First-principles data

Formula & Symmetry & Method & ΔH_mix relative to AuSO4 (I-4) and AuSeO4 (I-4) [meV per atom] \\
\hline
tetragonal Au2SeSO8 & P-4 & GGA-PBEsol & 4.539 \\